DFT results

1. Mg2NiO3 [Immm], T = 600 K: r²SCAN+U median mean free path of heat-carrying phonons 44 nm, median v_g of heat-carrying phonons 5.0 km s⁻¹, median lifetime of heat-carrying phonons 8.1 ps